Computed values

Task: estimate the r²SCAN+D3(BJ)-ATM result for the rhombohedral MgScS2 (10-10) surface (R-3m, #166) (film thickness 10.4 Å).
Answer: workfunction 4.04 eV

Q: What does r2SCAN give for Ti2TaW3N6 (Pmm2)?
A: The lattice parameter a is 2.881 Å, the lattice constant b is 8.435 Å and the c is 4.983 Å.

Task: estimate the r2SCAN result for the tetragonal TiNb2B2 (100) surface (P4/mbm, #127) (film thickness 12.2 Å).
Answer: γ_surf 3.13 J m⁻²

Q: What does mBEEF give for substitutional Pt on the Ag site (Pt_Ag) (12-fold site) in tetragonal Ag3Cu4 (I4/mmm, #139) (1/15 substitution) (remark: doubtful: it includes the strain energy of another functional's geometry)?
A: The energy of substitution is 0.01 eV.

Task: estimate the HSE06 result for S substituting for P in W3P (C2) (1 in 8).
Answer: DOS within ~0.4 eV of EF 0.479 states/eV per atom

Task: estimate the r2SCAN result for substitutional S on the Se site (S_Se) (next to 1 Mo and 2 Ti) in a sheet of Ti2ZrMoSe8 (1/16 substitution).
Answer: lattice parameter a 6.206 Å, lattice constant b 7.184 Å, vertical distance between the top and bottom atoms 3.175 Å, average distance from the dopant site to its 3 nearest neighbors 2.426 Å and areal strain based on area per atom -0.532 %

Task: estimate the rev-vdW-DF2 result for a two-dimensional (2D) nanosheet of trigonal InSnCrF6 (P3, #143) (1-layer) (remark: doubtful).
Answer: electron affinity 5.32 eV

Task: estimate the r2SCAN result for substitutional Co on the Pd site (Co_Pd) (site 2 of 2) in hexagonal HfFePd6 (P6_3/mmc, #194) (1/24 substitution).
Answer: lattice parameter a 5.568 Å, c 8.997 Å, average distance from the dopant site to its 12 nearest neighbors 2.744 Å and ΔV/V (per-atom volumes) -0.584 %

Q: What does r2SCAN give for substitutional P on the Se site (P_Se) (site 3 of 3) in rhombohedral Cd4Se3Te (R3m, #160) (1/12 substitution)?
A: The energy of substitution is 2.20 eV.

Q: What does PBEsol give for Hf4Zr8Nb4CN15 (Cm)?
A: The DOS within ~0.4 eV of EF is 0.361 states/eV per atom.

Q: What does MS2 give for the trigonal ScAl2Si2 (0001) surface (P-3m1, #164) (film thickness 6.2 Å)?
A: The DOS within ~0.2 eV of EF is 0.492 states/eV per atom.

Q: What does PBEsol give for Mn substituting for Si in Bi2Si3O9 (P63/m) (1 in 6)?
A: The total magnetic moment per cell is 3 μB and the maximum site-projected spin moment is 2.241 μB.

Q: What does PBEsol give for CoPt4Ni4 (I4/mmm)?
A: The DOS within ~0.4 eV of EF is 1.387 states/eV per atom, the spin polarization near the Fermi level is -49.98 % and the maximum site-projected spin moment is 1.837 μB.

Task: estimate the HSE06 result for a neutral In-site vacancy (V_In) (next to 6 As) in trigonal In3As2Sb (P-3m1, #164) (24-atom supercell, referenced to the pure elements) (remark: doubtful: it includes the strain energy of another functional's geometry).
Answer: formation energy E_f 1.60 eV

Task: estimate the r²SCAN+SOC result for the trigonal SrMgAu2Ga2 (10-10) surface (P-3m1, #164) (film thickness 11.6 Å).
Answer: workfunction 4.35 eV

Task: estimate the HISS result for the α-dirubidium telluride (010) surface (film thickness 8.2 Å).
Answer: VBM depth below vacuum 3.85 eV
In experiments on Rb2Te (phase not stated), the ionisation energy is 3.7 eV (photoemission threshold).

Task: estimate the PET-MAD-S 1.6+D3(BJ) (machine-learned potential) result for Zn2CuGaS4 (I-42m).
Answer: compression modulus 79 GPa

Q: What does HSE06 give for MgZnPb4Sn4Te10 (Pm)?
A: The calculated VBM–CBM gap is 0.48 eV.

Task: estimate the rev-vdW-DF2 result for the tetragonal Cd4SnS5 (100) surface (I4/mmm, #139) (film thickness 7.7 Å) (remark: doubtful: it includes the strain energy of another functional's geometry).
Answer: γ_surf 0.59 J m⁻²

Task: estimate the PBEsol result for tetragonal Ti6C2N (P4_2/mnm, #136).
Answer: C33 411.5 GPa, C44 113.8 GPa, Hill-averaged Poisson ratio 0.252, aggregate compressional wave velocity VP 8.761 km s⁻¹, speed of sound (shear waves, polycrystal) 5.047 km s⁻¹ and Debye temperature from elastic wave velocities 717.7 K

Task: estimate the PET-OMat-S (machine-learned potential) result for the trigonal La6RhCo2 (11-20) surface (P-31m, #162) (film thickness 3.5 Å).
Answer: γ_surf 0.86 J m⁻²

Task: estimate the rVV10 result for substitutional Te on the I site (Te_I) (site 2 of 3) in orthorhombic Zr2I5Cl (Amm2, #38) (20% Te doping).
Answer: calculated electronic gap between occupied and empty levels 0.000 eV

Q: What does vdW-DF2 give for orthorhombic Ca2IrPd3Ga4 (C222, #21)?
A: The DOS within ~0.4 eV of EF is 0.439 states/eV per atom.

Task: estimate the CAM-B3LYP result for a neutral Te interstitial (Te_i) in orthorhombic MgCdZn4Te6 (Pmm2, #25) (24-atom host supercell).
Answer: calculated widest band gap in the vicinity of the Fermi level 4.565 eV and calculated electronic gap between occupied and empty levels 4.565 eV